Computed values

Calculations on ordered Sn0.5Ge0.5O [P2_1/m] with LDA yield a hole mass (harmonic mean over directions) of 0.586 m_e. Calculations on ScInGa2O6 [R3] (-1.5% biaxial strain in the (0001) plane, other dimensions held) with PET-OMAD-S (machine-learned potential) yield an energy relative to the unstrained cell of 7.520 meV/atom and a mean in-plane stress, positive in tension of -7.683 GPa. With PBE+D3(BJ), we obtain for a two-dimensional crystal of Sb2OTe2 (+0.75% biaxial strain in its plane) an ionization potential of 4.67 eV. Calculations on a two-dimensional crystal of WS2 with PBE yield a mean in-plane Young's modulus of the sheet of 138.9 N/m.